Computed values

According to hybrid DFT (HSE06), V2NbHfC4 [#160] has a density of states within about 0.4 eV of the Fermi level of 0.273 states/eV per atom.
According to hybrid DFT (HSE06), substitutional aluminum on the germanium site (AlGe) in Ni3Mn2Ge [#166] (1 in 4) has a density of states within about 0.4 eV of the Fermi level of 0.349 states/eV per atom, a spin polarisation near the Fermi level of -23.07 %, a net spin moment of the cell of 39.63 μB and a largest spin moment on one atom of 4.345 μB.
At the HSE12 level, Bi2CuPd9 [#123] shows a density of states within about 0.4 eV of the Fermi level of 0.344 states/eV per atom.
At the hybrid DFT (HSE06) level, a neutral Al vacancy in Sc2CuAl [P4/mmm] (32-atom cell) shows a density of states within about 0.4 eV of the Fermi level of 0.539 states/eV per atom.